Calculated properties

Formula & Space group & Theory & Remark & ΔH_mix relative to HfSiS (P4/nmm) and HfSiTe (P4/nmm) [meV/atom] \\
\hline
Hf4Si4TeS3 & I4mm & DFT (LDA) & doubtful: it includes the strain energy of another functional's geometry & 61.66 \\